First-principles data

Formula & Symmetry & Case & Theory & Remark & Result \\
\hline
ZrMoWO$_8$ & Cm & +1.5% uniaxial strain along [010], other dimensions held & GW (G0W0@HSE06) & - & calculated band gap 5.01 eV \\
FeCo$_7$ & Pmmm & - & DFT (PBEsol) & - & volume per atom 10.5 Å³/atom \\
RhAgIr$_6$ & P4/mmm & - & HSE12s & - & DOS within ~0.2 eV of E$_F$ 0.909 states/eV per atom; G$_{VRH}$ 157.3 GPa; Young's modulus (Voigt–Reuss–Hill average) 407.5 GPa; C$_{11}$ 522.9 GPa; C$_{12}$ 244.2 GPa; C$_{13}$ 241.8 GPa \\
ZrFeRhIn & F$\bar{4}$3m & - & hybrid DFT (HSE06) & doubtful & calculated band gap 0.67 eV \\